Task: estimate the r²SCAN result for Hg at the Tl position in Li$_2$TlI$_3$ (#115) (site fraction 1/4) (remark: doubtful).
Answer: net spin moment of the cell 0.333 μB and largest spin moment on one atom 0.084 μB